1. LaIn2 in Fd-3m: r2SCAN intensity reflection coefficient at 450 nm 54 %, intensity reflection coefficient at 550 nm 58 %, intensity reflection coefficient at 633 nm 61 %, intensity reflection coefficient at 650 nm 60 %
2. rhombohedral Ca3Ni6PtC2 in No. 166: r2SCAN average volume per atom 13.4 Å3/atom
3. MgGaN in P4/nmm: r2SCAN real relative permittivity (n² − k²) at 633 nm -2.2, dielectric loss factor ε″ at 633 nm wavelength 1.9
4. trigonal Y4Bi2S9 in No. 165: HSE06 calculated energy gap 2.86 eV
5. Y2ScRhAl3Ge2 in Amm2: r2SCAN mean atoms-in-molecules (AIM) charge on Y 1.59 e, mean atoms-in-molecules (AIM) charge on Sc 1.53 e, mean atoms-in-molecules (AIM) charge on Rh -3.60 e, mean atoms-in-molecules (AIM) charge on Al 1.18 e, mean atoms-in-molecules (AIM) charge on Ge -2.32 e
6. hexagonal Zr6GeTe2 in No. 189: r2SCAN DOS at EF 0.70 per eV per atom
7. Ca10(AsO4)6S in P-3: r2SCAN elastic constant C15 0.9 GPa
8. monoclinic CaAg2GeF8 in No. 10: r2SCAN Ge–F nearest-neighbor distance 1.78 Å, Ca–F nearest-neighbor distance 2.18 Å, Ag–F nearest-neighbor distance 2.34 Å